At the DFT (r2SCAN) level, an O atom (bonded to 1 In and 3 Zn; 3.64 Å from the defect) at interstitial H (charge -1; as a hydroxyl; nearest metals Ga at 2.4 Å, Zn at 2.6 Å, In at 2.8 Å, Zn at 3.3 Å and Zn at 3.4 Å) in amorphous InGaZnO4 of low density (4.75 g/cm³) (remark: such values missed their lab check; a learned potential made the glass; metals trap two of the electrons, and in HSE06 such forms are almost never as stable as charge +1; includes a lasting rearrangement of the glass; the sign means little, as η is near 1) shows a C_Q(¹⁷O) of -2.69 MHz and an asymmetry parameter η of the electric field gradient tensor of 0.92.
At the hybrid DFT (HSE06) level, the point defect Pd_Hf in baddeleyite-type HfO2 (most stable configuration of each charge state) (remark: the supercell may bias an open shell's anisotropy; not checked against measurements) shows a (-1/-2) charge transition level above the VBM at -1.5% hydrostatic volume change of 2.496 eV, a (-1/-2) charge transition level above the VBM at +1.5% hydrostatic volume change of 2.399 eV, a defect level E(-1/-2) − E_v, (001) biaxial strain of -2% of 2.849 eV, a defect level E(-1/-2) − E_v, (001) biaxial strain of +2% of 2.188 eV, a Fermi level above E_V at which the stable charge state changes between -1 and -2, at -1% strain under uniaxial stress along [100] of 2.465 eV and a Fermi level above E_V at which the stable charge state changes between -1 and -2, at +1% strain under uniaxial stress along [100] of 2.433 eV.
At the r2SCAN+rVV10 level, a free-standing (011) slab of monoclinic (P21/c) ZrO2 with 8 cation layers (H2O adsorbed on both faces, 2 per 38 Å² on each) (remark: not checked against measurements) shows a mean nearest-neighbor cation–anion distance in cation layer 1 from the surface (two-face average) of 2.108 Å, a mean nearest-neighbor cation–anion distance in cation layer 2 from the surface (two-face average) of 2.135 Å, a mean nearest-neighbor cation–anion distance in cation layer 3 from the surface (two-face average) of 2.141 Å and a mean nearest-neighbor cation–anion distance in cation layer 4 from the surface (two-face average) of 2.140 Å.
According to ωB97M-V//PBE0-D3(BJ), the gas-phase reaction Si(nPr)(OMe)3 → SiH(nPr)(OMe)2 + HCHO (remark: not checked against measurements) has a single-step enthalpy barrier at 298 K of 300.8 kJ mol⁻¹, a single-step Gibbs free energy barrier at 298 K and 1 bar of 309 kJ mol⁻¹, a single-step Gibbs free energy barrier at 500 K and 1 bar of 312 kJ mol⁻¹ and a single-step Gibbs free energy barrier at 700 K and 1 bar of 314 kJ mol⁻¹.
According to r2SCAN-D4/SMD//B3LYP-D4, Si–Si bond scission by NH2O⁻ in water for the silicon model cluster Si(SiH3)(OH)2–SiH3 (explicit solvation by 3 further H2O, 1 mol dm⁻³ etchant, by an associative mechanism) (remark: this method missed its lab check) has a product-complex free energy at 25 °C, referenced to the free reactants of -113.2 kJ mol⁻¹.
According to RPBE + dilute-defect thermodynamics, the point defect Rh_i in orthorhombic RhSi (Pnma) (most favourable hollow-site position identified, excluding dumbbell configurations) (remark: not checked against measurements) has an apparent defect formation energy at 300 °C, stoichiometric composition of 3.01 eV, an E_f^eff (300 °C, 0.2 at.% excess Rh) of 1.51 eV and an E_f^eff (300 °C, 0.2 at.% excess Si) of 4.35 eV.
According to r2SCAN + a Boltzmann size-effect model, hexagonal Ti2PbC (P6_3/mmc) ((10-11) single crystal, in-plane transport perpendicular to [-12-10], fully diffuse surface scattering (p = 0)) (remark: not checked against measurements; its bulk resistivity comes from a calculation that missed its lab check) has a thin-film resistivity at 295 K and 5 nm thickness of 89.8 μΩ·cm, a thin-film resistivity at 295 K and 10 nm thickness of 72.8 μΩ·cm and a thin-film resistivity at 295 K and 20 nm thickness of 63.9 μΩ·cm.
At the DFT (PBEsol) level, the band of the symmetric Ru-F stretch of F bonded to three Ru (one mode per cell) at the reacting site before the step F* + H* → HF (earlier: HF dissociates at a bond to H) on clean Ru(0001) surface (supercell cross-section 1.0 nm²) shows an avg. bond length (stretching bonds) of 2.238 Å.
At the DFT (r2SCAN) level, CsCl-type HfRu (at the r2SCAN equilibrium geometry) shows a mean Fermi velocity v_F of 8.28 ×10⁵ m/s.
According to RPBE, Co on Si's site paired with one Si vacancy in cubic CoSi2 (Fm-3m) (remark: the same calculation in r2SCAN missed its lab check on diffusion in compounds; its lowest form is 2 × Si vacancy plus Co interstitial) has an effective defect formation energy in the stoichiometric compound at 300 °C of 3.89 eV.
At the B2GP-PLYP-D3(BJ)//ωB97X-D3(BJ) level, gaseous WOBr⁺ (triplet, cation of: bromooxotungsten) (remark: the singlet is spin-contaminated, so the true gap is probably about twice this) shows a singlet–triplet electronic energy gap (E_S − E_T) of 0.28 eV.
At the PBE0-D3(BJ)//ωB97X-D3(BJ) level, gaseous Hf(MeCp)2Me⁻ (singlet, anion of: methylbis(methylcyclopentadienyl)hafnium) shows an electronic energy difference (triplet minus singlet) of 0.19 eV.